Computed values

Crystal; Case; Theory; Remark; Initial-state C 1s core-level binding energy shift relative to the pristine crystal for an atom 1.5 Å from the defect center [eV]; Initial-state C 1s BE shift vs. the perfect crystal (avg. of 2 atoms, 2.1 Å from defect center) [eV]; Initial-state C 1s BE shift vs. the perfect crystal (avg. of 2 atoms, 2.4 Å from defect center) [eV]; Initial-state Si 2p core-level binding energy shift relative to the pristine crystal for an atom 2.4 Å from the defect center [eV]; Initial-state Si 2p core-level binding energy shift relative to the pristine crystal for an atom 2.5 Å from the defect center [eV]; Initial-state C 1s core-level binding energy shift relative to the pristine crystal for an atom 3.0 Å from the defect center [eV]
4H-silicon carbide; defect pair of substitutional boron on the silicon site and substitutional boron on the silicon site (B(Si)–B(Si)), 4H host, defect of charge 0 at the Si site having 4 C atoms between 1.89 and 1.90 Å away; r2SCAN; such values missed their lab check; 1.47; 0.20; -0.07; -0.08; 0.09; 0.31